the gas-phase dissociative ionization e⁻ + Co(CO)3(NO) → Co(CO)3 + NO⁺ + 2 e⁻ by CCSD(T)//ωB97X-D3(BJ) (remark: not checked against measurements; some of this molecule's thresholds have a large triples correction; spin-contaminated) → thermochemical threshold E_th(0 K) 11.47 eV
gas-phase electron-impact dissociative ionization PCl2(NiPr2) + e⁻ → Cl⁺ + PCl(NiPr2) + 2e⁻ by ωB97M-V//ωB97X-D3(BJ) (remark: not checked against measurements) → thermochemical threshold E_th(0 K) 16.57 eV